First-principles data

Al4GaIr5 [P4/mmm]; HSE12s; average volume per atom 13.3 A^3/atom
Bi2CuLiO2S2 [P-4m2]; evGW0@r²SCAN; absorption edge at α = 10 μm⁻¹ 2.749 eV; R(589 nm) 27.92 %; n(589 nm) 3.228; extinction coefficient k at 589 nm 0.193; n(193 nm) 2.504; extinction coefficient k at 193 nm 2.023
BiAs2GaSe2Te4 [Pm]; HSE06 hybrid DFT; theoretical bandgap 0.31 eV
ZnCdO2 [P3m1]; r2SCAN meta-GGA; density 6.194 g/cm^3; mean nearest-neighbour (NN) spacing 2.032 Å; length of lattice vector a 3.393 Å; lattice parameter c 22.57 Å; average nearest-neighbor distance at the 4-coordinate O site 2.096 Å
Cu2MgSiSSe3 [P1], P1 site ordering, fraction of unlike pairs = 67%; GW (G0W0 from HSE06); theoretical bandgap 2.50 eV
Al4InBAs6 [Cm]; MN15; absorption edge at α = 10 μm⁻¹ 4.106 eV; R(589 nm) 22.62 %; n(589 nm) 2.814; extinction coefficient k at 589 nm 0.000; n(193 nm) 3.709; extinction coefficient k at 193 nm 2.784
Cd2As3I [C2/c]; r2SCAN meta-GGA; theoretical bandgap 1.09 eV
Cu4La4As3P [Imm2], pressurized to 6 GPa; AM05; electronic density of states near the Fermi level (within about 0.4 eV) 0.612 states/eV per atom